Compound, Space group, Case, experiment, Theory, Remark, Result
hexagonal BaVS3, "P6_3/mmc, hexagonal", at the lattice parameters of BaHfS3, -, r2SCAN, -, magnetic moment 0.20 Bohr magnetons per atom
orthorhombic PtNi5, "Pmmm, orthorhombic", -1% strain applied along the [001] axis, -, PBE, -, mean density of states in a window of roughly ±0.2 eV centred on EF 1.625 states/eV per atom; spin polarisation near the Fermi level -75.22 %; largest atomic spin magnetic moment 0.690 μB; strain energy per atom 0.882 meV atom⁻¹; stress along the uniaxial loading direction (positive for tension) -2.403 GPa
hexagonal TaInSe2, "P-6m2, hexagonal", at the lattice parameters of TaInS2, -, PBE, -, "average nearest-neighbour interatomic distance 2.614 Å; ⟨dNN⟩ (Se site, 3-fold coordination) 2.557 Å"
orthorhombic SnGe2SiO8, "Pmmm, orthorhombic", -, -, PBE, -, aggregate shear-wave velocity VS 4.532 km/s; Debye temperature derived from elastic moduli 695.2 K
hexagonal RbBr, "P6_3/mmc, hexagonal", -, "RbBr (NaCl type, Fm-3m): static permittivity 4.7", PBEsol, -, static εr 4.0
tetragonal Cd2SSe, "P-4m2, tetragonal", "33% unlike-species pairs, P-4m2 ordering", -, HSE06, -, computed band gap Eg 1.74 eV
MgCu2SnTe4, I-4, -, -, PBEsol, -, "mass density 5.524 g/cc; average nearest-neighbour interatomic distance 2.611 Å; cell length a 6.169 Å; cell parameter along the c axis 12.33 Å; ⟨dNN⟩ (Sn site, 4-fold coordination) 2.816 Å"
tetragonal SrC2, I4/mmm, "+3% uniaxial strain along [110], other dimensions held", -, HSE06@PBE, -, computed band gap Eg 3.02 eV
monoclinic Fe2Ni, "C2/m, monoclinic", "(001) in-plane biaxial strain of +1%, no out-of-plane cell relaxation", -, PBEsol, -, magnetic moment 1.83 Bohr magnetons per atom
trigonal PbSi2C2Sn, "P3m1, trigonal", -, -, LDA, doubtful, mean density of states in a window of roughly ±0.4 eV centred on EF 0.259 states/eV per atom
trigonal SnGe3, "P3m1, trigonal", +2.4% strain applied along the [0001] axis, -, PET-OMAD-S (machine-learned potential), -, strain energy per atom 4.397 meV atom⁻¹; stress along the uniaxial loading direction (positive for tension) 2.254 GPa
orthorhombic FeSb2, "Pnnm, orthorhombic", "(010) biaxial strain, ε = -2.25%", -, PBEsol, -, distance from antimony to the furthest atom in its first coordination sphere 2.519 Å; strain perpendicular to the (010) plane 0.916 %
orthorhombic YSc2In2N5, "Cmmm, orthorhombic", -, -, PBE, -, total energy with respect to the I4mm-ordered phase 4.218 meV atom⁻¹
tetragonal MnCoPt6, "P4/mmm, tetragonal", sheared by +4.5% between the [001] and [100] axes, -, PBEsol, -, mean density of states in a window of roughly ±0.2 eV centred on EF 1.189 states/eV per atom; spin polarisation near the Fermi level -25.57 %; largest atomic spin magnetic moment 3.681 μB; strain energy per atom 11.37 meV atom⁻¹; shear stress component 5.713 GPa
cubic Pd4In5Ga3, "P-43m, cubic", -, -, r2SCAN, -, "mass density 8.279 g/cc; average nearest-neighbour interatomic distance 2.681 Å; cell length a 6.236 Å; ⟨dNN⟩ (Pd site, 8-fold coordination) 2.701 Å"
orthorhombic AuIn3, "Immm, orthorhombic", -, -, MACE-MPA-0 (machine-learned potential), -, bulk modulus 41 GPa